Within r²SCAN molecular dynamics, the recoil ejection of SiBr from the surface of Si(111), with one H on each top Si atom, then modified (H replaced by Br: 5.2 per nm²) (kick along the outward normal to the group SiBr as a whole, which has 3 Si-Si bonds to the surface and whose Si lies 2.23 Å below the highest atom, 1.15 nm² cell at 0 K, one trajectory after a recoil of 16.42 eV) is found to have a perpendicular kinetic energy E_⊥ of SiBr at 9.63 fs of 15.55 eV, a perpendicular kinetic energy E_⊥ of SiBr at 19.78 fs of 13.46 eV, a perpendicular kinetic energy E_⊥ of SiBr at 30.3 fs of 11.27 eV, a perpendicular kinetic energy E_⊥ of SiBr at 41.35 fs of 9.74 eV, a perpendicular kinetic energy E_⊥ of SiBr at 54.94 fs of 8.55 eV and a perpendicular kinetic energy E_⊥ of SiBr at 67.28 fs of 7.61 eV.